Simulation summary

Ni₇ZnP₂ (I4/mmm)
functional: r²SCAN
imaginary part of the interband dielectric function at 0.5 eV: 60
imaginary part of the interband dielectric function at 0.75 eV: 55
imaginary part of the interband dielectric function at 1 eV: 49
imaginary part of the interband dielectric function at 1.25 eV: 37
imaginary part of the interband dielectric function at 1.5 eV: 26
imaginary part of the interband dielectric function at 2 eV: 19

Mg5Hg3 (P63/mcm)
functional: r²SCAN
imaginary part of the interband dielectric function at 3 eV: 6.4
imaginary part of the interband dielectric function at 5 eV: 1.6

SrLaRh2Al4 (Amm2)
functional: r²SCAN
imaginary part of the interband dielectric function at 3 eV: 11
imaginary part of the interband dielectric function at 5 eV: 5.5

La₂MgZn₄In₃ (P4̄m2)
functional: r²SCAN
imaginary part of the interband dielectric function at 3 eV: 14
imaginary part of the interband dielectric function at 5 eV: 6.0

Rh2ZnSi (P4/mmm)
functional: r²SCAN
imaginary part of the interband dielectric function at 3 eV: 12
imaginary part of the interband dielectric function at 5 eV: 6.8

Sc₆FeBi₂ (P6̄2m)
functional: r²SCAN
imaginary part of the interband dielectric function at 3 eV: 12
imaginary part of the interband dielectric function at 5 eV: 8.7

HfRhIrAl (F4̄3m)
functional: r²SCAN
imaginary part of the interband dielectric function at 0.5 eV: 34
imaginary part of the interband dielectric function at 0.75 eV: 26
imaginary part of the interband dielectric function at 1 eV: 19
imaginary part of the interband dielectric function at 1.25 eV: 10
imaginary part of the interband dielectric function at 1.5 eV: 11
imaginary part of the interband dielectric function at 2 eV: 19

Ba₂SrSiO (P4/mmm)
functional: r²SCAN+rVV10
imaginary part of the interband dielectric function at 0.5 eV: 12
imaginary part of the interband dielectric function at 0.75 eV: 11
imaginary part of the interband dielectric function at 1 eV: 10
imaginary part of the interband dielectric function at 1.25 eV: 11
imaginary part of the interband dielectric function at 1.5 eV: 10
imaginary part of the interband dielectric function at 2 eV: 10

Sr2Ca2Mg (I4/mmm)
functional: r²SCAN
imaginary part of the interband dielectric function at 0.5 eV: 68
imaginary part of the interband dielectric function at 0.75 eV: 33
imaginary part of the interband dielectric function at 1 eV: 18
imaginary part of the interband dielectric function at 1.25 eV: 9.8
imaginary part of the interband dielectric function at 1.5 eV: 6.3
imaginary part of the interband dielectric function at 2 eV: 4.2

Cu₂PtSi (Immm)
functional: r²SCAN
imaginary part of the interband dielectric function at 0.5 eV: 39
imaginary part of the interband dielectric function at 0.75 eV: 21
imaginary part of the interband dielectric function at 1 eV: 14
imaginary part of the interband dielectric function at 1.25 eV: 14
imaginary part of the interband dielectric function at 1.5 eV: 16
imaginary part of the interband dielectric function at 2 eV: 18

Ba₂Au₅Ge₂ (P4/mmm)
functional: r²SCAN
imaginary part of the interband dielectric function at 0.5 eV: 21
imaginary part of the interband dielectric function at 0.75 eV: 11
imaginary part of the interband dielectric function at 1 eV: 20
imaginary part of the interband dielectric function at 1.25 eV: 15
imaginary part of the interband dielectric function at 1.5 eV: 11
imaginary part of the interband dielectric function at 2 eV: 9.3

Ag₃GaAl₃ (P6₃/m)
functional: r²SCAN
imaginary part of the interband dielectric function at 0.5 eV: 191
imaginary part of the interband dielectric function at 0.75 eV: 122
imaginary part of the interband dielectric function at 1 eV: 69
imaginary part of the interband dielectric function at 1.25 eV: 50
imaginary part of the interband dielectric function at 1.5 eV: 42
imaginary part of the interband dielectric function at 2 eV: 23

D019 YMg3 (P63/mmc)
functional: r²SCAN
imaginary part of the interband dielectric function at 0.5 eV: 88
imaginary part of the interband dielectric function at 0.75 eV: 55
imaginary part of the interband dielectric function at 1 eV: 32
imaginary part of the interband dielectric function at 1.25 eV: 22
imaginary part of the interband dielectric function at 1.5 eV: 28
imaginary part of the interband dielectric function at 2 eV: 17

Heusler ScCu2Ga (Fm-3m)
functional: r²SCAN
imaginary part of the interband dielectric function at 0.5 eV: 18
imaginary part of the interband dielectric function at 0.75 eV: 13
imaginary part of the interband dielectric function at 1 eV: 11
imaginary part of the interband dielectric function at 1.25 eV: 22
imaginary part of the interband dielectric function at 1.5 eV: 24
imaginary part of the interband dielectric function at 2 eV: 16

Sr2Ag2Sn (P4/mbm)
functional: r²SCAN
imaginary part of the interband dielectric function at 3 eV: 6.8
imaginary part of the interband dielectric function at 5 eV: 3.3

MgZn2-type CaAl₂
functional: r²SCAN
imaginary part of the interband dielectric function at 0.5 eV: 108
imaginary part of the interband dielectric function at 0.75 eV: 57
imaginary part of the interband dielectric function at 1 eV: 34
imaginary part of the interband dielectric function at 1.25 eV: 27
imaginary part of the interband dielectric function at 1.5 eV: 17
imaginary part of the interband dielectric function at 2 eV: 16

LaRhCu (P6̄m2)
functional: r²SCAN
imaginary part of the interband dielectric function at 0.5 eV: 16
imaginary part of the interband dielectric function at 0.75 eV: 20
imaginary part of the interband dielectric function at 1 eV: 35
imaginary part of the interband dielectric function at 1.25 eV: 23
imaginary part of the interband dielectric function at 1.5 eV: 25
imaginary part of the interband dielectric function at 2 eV: 26

CeRu₂P₂ (I4/mmm)
functional: r²SCAN
imaginary part of the interband dielectric function at 3 eV: 13
imaginary part of the interband dielectric function at 5 eV: 11

Nb₉PdAs₇ (P6̄)
functional: r²SCAN
imaginary part of the interband dielectric function at 0.5 eV: 86
imaginary part of the interband dielectric function at 0.75 eV: 56
imaginary part of the interband dielectric function at 1 eV: 39
imaginary part of the interband dielectric function at 1.25 eV: 32
imaginary part of the interband dielectric function at 1.5 eV: 27
imaginary part of the interband dielectric function at 2 eV: 20

Hf₆O (R3̄)
functional: r²SCAN
imaginary part of the interband dielectric function at 0.5 eV: 48
imaginary part of the interband dielectric function at 0.75 eV: 51
imaginary part of the interband dielectric function at 1 eV: 33
imaginary part of the interband dielectric function at 1.25 eV: 29
imaginary part of the interband dielectric function at 1.5 eV: 25
imaginary part of the interband dielectric function at 2 eV: 24

ordered Hf₀.₅Ti₀.₅Si (P2₁/m)
functional: r²SCAN
imaginary part of the interband dielectric function at 3 eV: 14
imaginary part of the interband dielectric function at 5 eV: 13

La₂PtAu₃Zn₄ (P4̄m2)
functional: r²SCAN
imaginary part of the interband dielectric function at 3 eV: 6.0
imaginary part of the interband dielectric function at 5 eV: 6.6

CaRh₂Zn₂ (P4/mbm)
functional: r²SCAN
imaginary part of the interband dielectric function at 0.5 eV: 36
imaginary part of the interband dielectric function at 0.75 eV: 36
imaginary part of the interband dielectric function at 1 eV: 33
imaginary part of the interband dielectric function at 1.25 eV: 32
imaginary part of the interband dielectric function at 1.5 eV: 21
imaginary part of the interband dielectric function at 2 eV: 13

Sc₈As₃PTe₄ (R3̄m)
functional: r²SCAN
imaginary part of the interband dielectric function at 3 eV: 8.7
imaginary part of the interband dielectric function at 5 eV: 9.3